Crystal  System  Theory  Remark  Quadrupole coupling eQVzz/h of ²⁷Al [MHz]  Net spin on the atom (in its Voronoi cell) [electrons]
corundum (aluminum oxide)  phosphorus on the aluminum site (P(Al)), charge +1, spin 1/2, about C3 symmetry, nucleus: Al with 6 O at 1.83 to 1.97 Å, 3.67 Å from the atom with the most spin, mean of 3 alike  r²SCAN on HSE06 geometries  this charge is never the stable one  -2.63  0.003